Computed values

When the [CeF2(OH)(H2O)5]⁺ cation in water (dodecahedral ligand environment, total spin 0) is calculated with ωB97M-V/SMD//B3LYP-D4 with no outer waters, the minimum Ce–F Wiberg bond order is 0.89, the WBI_max(Ce–F) is 0.90, the Wiberg index for the cerium–hydroxide bond is 1.15, the WBI_min(Ce–OH2) is 0.28 and the max. WBI(Ce–OH2) is 0.33.